Q: What does AM05 give for niobium replacing magnesium (Nb_Mg) in rock-salt MgO (3.7% Nb)?
A: The net spin magnetic moment per cell is 3 Bohr magnetons and the maximum site-projected spin moment is 2.202 Bohr magnetons.

Q: What does GGA-PBEsol give for oxygen replacing fluorine (O_F) in tetragonal LiBiF₄ [I4₁/a, #88] (1 in 16)?
A: The net spin magnetic moment per cell is 1 Bohr magnetons and the maximum site-projected spin moment is 0.339 Bohr magnetons.

Q: What does GGA-PBEsol give for neutral hydrogen at an interstitial site (Hᵢ) in trigonal CsK₂ScP₂O₈ [P3̄m1, #164] (28-atom cell) (remark: doubtful)?
A: The net spin magnetic moment per cell is 0.122 Bohr magnetons and the maximum site-projected spin moment is 0.332 Bohr magnetons.

Task: estimate the GGA-PBEsol result for Co substituting for Ti in half-Heusler TiPtGe [F-43m] (1 in 8) (remark: doubtful: the moment doesn't fit the electron count, so bands are partly filled on this k-mesh).
Answer: net spin magnetic moment per cell 3.864 Bohr magnetons and maximum site-projected spin moment 2.136 Bohr magnetons

Q: What does GGA-PBEsol give for neutral phosphorus on the copper site (P_Cu) in monoclinic UCu₂P₂O₁₀ [C2/m, #12] (30-atom cell) (remark: doubtful: the moment doesn't fit the electron count, so bands are partly filled on this k-mesh)?
A: The net spin magnetic moment per cell is 0.583 Bohr magnetons and the maximum site-projected spin moment is 0.561 Bohr magnetons.

Task: estimate the r²SCAN result for Ta substituting for W in RbInW2O8 [P-3m1] (1 in 6).
Answer: net spin magnetic moment per cell 1 Bohr magnetons and maximum site-projected spin moment 0.540 Bohr magnetons

Q: What does MS-PBEl give for niobium replacing indium (Nb_In) in hexagonal InGaS₃ [P6₁, #169] (1 in 6)?
A: The net spin magnetic moment per cell is 2 Bohr magnetons and the maximum site-projected spin moment is 1.320 Bohr magnetons.

Task: estimate the mTASK result for antimony replacing nickel (Sb_Ni) in LiNbO3-type NiTiO₃ (1 in 8) (remark: not the ground state).
Answer: net spin magnetic moment per cell 13 Bohr magnetons and maximum site-projected spin moment 1.691 Bohr magnetons

Q: What does rVV10 give for a neutral manganese vacancy defect (Vac_Mn) in triclinic HMnCl₃ [P1̄, #2] (30-atom cell) (remark: not the ground state)?
A: The net spin magnetic moment per cell is 23 Bohr magnetons and the maximum site-projected spin moment is 4.370 Bohr magnetons.

Task: estimate the BEEF-vdW result for bromine replacing chlorine (Br_Cl) (2-fold site) in triclinic H₈CdCuO₄Cl₄ [P1̄, #2] (1 in 12).
Answer: net spin magnetic moment per cell 3 Bohr magnetons and maximum site-projected spin moment 0.573 Bohr magnetons

Task: estimate the r2SCAN+D4 result for C substituting for N (next to 4 In) in In4GaN5 [I-4] (1 in 15) (remark: doubtful: the moment doesn't fit the electron count, so bands are partly filled on this k-mesh).
Answer: net spin magnetic moment per cell 0.784 Bohr magnetons and maximum site-projected spin moment 0.268 Bohr magnetons

Q: What does r2SCAN+D3(BJ)-ATM give for Cd substituting for Sn in ilmenite-type ZnSnO3 [R-3] (7.14% Cd)?
A: The net spin magnetic moment per cell is 2 Bohr magnetons and the maximum site-projected spin moment is 0.245 Bohr magnetons.